DFT results

| Crystal | Case | Method | Remark | Result |
|---|---|---|---|---|
| surface obtained by adding 13.5 F atoms per nm² to pristine Si(100) with tilted dimers in p(2×2) order | one impact of a neutral 25 eV H atom, incident along the normal, on a line that passes 0.72 Å from F 1.0 Å above the top and 1.81 Å from Si 0.2 Å below the top, slab at 0 K, depths below the host's highest atom, negative above it | r²SCAN molecular dynamics | one trajectory, not a mean | kinetic energy (KE) of the bombarding particle after 44.7 fs 20.89 eV |
| fluorinated m-HfO2(-111) slab with F coverage of 18.3 nm⁻² | one impact of a neutral 50 eV Ar atom, incident along the normal, aimed at a point 0.1 Å from the highest Hf atom, on a line that passes 0.54 Å from F 1.8 Å above the top and 0.10 Å from Hf at the top, slab at 0 K, depths below the host's highest atom, negative above it | r²SCAN molecular dynamics | the total energy wasn't well conserved; one trajectory, not a mean | kinetic energy (KE) of the bombarding particle after 27.5 fs 11.50 eV; kinetic energy (KE) of the bombarding particle after 38.2 fs 6.89 eV; kinetic energy (KE) of the bombarding particle after 70.2 fs 7.95 eV; kinetic energy (KE) of the bombarding particle after 100.7 fs 8.27 eV; kinetic energy (KE) of the bombarding particle after 121.2 fs 8.27 eV; kinetic energy (KE) of the bombarding particle after 152 fs 8.31 eV |